crystal & space group & system & method & surface formation energy [J m⁻²] \\
\hline
Hf3MnFe8 & P3m1 & (10-12) surface & DFT-r2SCAN & 2.55 \\